Calculated properties

With ωB97X-D3(BJ), we obtain for gaseous GaO(OH) (name: hydroxooxogallium) a ZPE correction of 0.422 eV. Calculations on HfI4 adsorbed on a-TiO2 with an OH site density of 4.1 sites/nm² (1.46 nm² of surface per supercell) with optB88-vdW//r2SCAN+rVV10 (remark: not checked against measurements; one patch of a glass that a learned potential made) yield a molecular adsorption energy (negative if bound) of -2.10 eV. With ωB97M-V//ωB97X-D3(BJ), we obtain for gaseous TiCl3(NMe2) (name: trichloro(dimethylamido)titanium) (remark: not checked against measurements) an ionisation energy (vertical) of 9.40 eV, a first adiabatic ionization energy of 8.74 eV, a vertical EA of 1.74 eV, an EA_adiab of 2.34 eV and a vertical detachment energy of the anion of 2.76 eV. Calculations on HF2⁻-mediated Si–N bond scission in aqueous solution at a Si(NH2)-NH vertex of the Si4(NH)6 cage (silicon nitride cluster model, H on the other vertices) (3 added explicit waters, c(etchant) = 1 mol/L, along the associative path) with r2SCAN-D4/SMD//B3LYP-D4 (remark: this method missed its lab check; in ωB97M-V/SMD it lies below a neighboring minimum, so is no barrier from that side) yield a ΔG_TS2 relative to the free reactants (Si-N breaking, T = 25 °C) of -23.3 kJ mol⁻¹. With r²SCAN, we obtain for Hf dissolved in Ir (iridium) (Fm-3m) (remark: this method missed its lab check on differences between solutes) an equilibrium activation energy for diffusion by the vacancy mechanism, relative to its most stable site of 4.17 eV. With PBE0-D3(BJ)//ωB97X-D3(BJ), we obtain for the F-loss channel forming PdO⁻ in DEA to gaseous PdOF (remark: not checked against measurements) an Eth (thermochemical, 0 K) of 2.22 eV. With HSE06, we obtain for oxygen vacancy in amorphous In–Ga–Zn–O (In:Ga:Zn = 1:3:2) (S6 (168-atom structural model)) (remark: a learned potential made the glass; not checked against measurements) an Em (long-range, from the deepest site), q = +2 of 1.70 eV. Calculations on Si (Fd-3m) (in compression along [100], other stresses relaxed) with r²SCAN yield a true compressive stress at 12% compression of 11.9 GPa, a true compressive stress at 14% compression of 12.6 GPa, a true compressive stress at 16% compression of 13.2 GPa, a true compressive stress at 18% compression of 13.4 GPa, a true compressive stress at 20% compression of 13.5 GPa and a true compressive stress at 22% compression of 13.5 GPa. With optB88-vdW//rev-vdW-DF2, we obtain for C2H2 adsorbed on Si-terminated hexagonal MoSi2(10-11) (remark: the same calculation in rev-vdW-DF2 missed its lab check on binding energies) a harmonic Gibbs free energy of adsorption at 10 Pa and 200 °C of -1.35 eV, a harmonic Gibbs free energy of adsorption at 10 Pa and 300 °C of -1.09 eV and a harmonic Gibbs free energy of adsorption at 10 Pa and 400 °C of -0.82 eV. Calculations on acac_ad + NH3_ad → Hacac_ad + NH2_ad on the (110) surface of Mo (Hacac: acetylacetone (enol), acac: acetylacetonate) with r2SCAN+rVV10//rev-vdW-DF2 (remark: not checked against measurements) yield a ΔE of reaction with adsorbates at infinite separation of 0.38 eV. Calculations on the reaction EtCpH* → (EtCp)* + H* on Al/Ir-terminated IrAl(110) (EtCpH: 1-ethylcyclopentadiene) with rev-vdW-DF2 yield a length of the breaking C-H bond in the transition state of 1.58 Å, a magnitude of the TS imaginary frequency with the slab atoms held fixed of 1285 cm-1, a Q_ads^TS (Bader, net) of -0.67 e and a ZPVE correction to the forward barrier height of -0.18 eV. With r2SCAN-D4//ωB97X-D3(BJ), we obtain for the gas-phase dissociative ionization e⁻ + W(NMe2) → W + NMe2⁺ + 2 e⁻ (remark: not checked against measurements; includes a large, rough spin-orbit shift; a ground state's spin is unsure; the ion is taken intact, though it has a lower isomer) an Eth (thermochemical, 0 K) of 11.62 eV.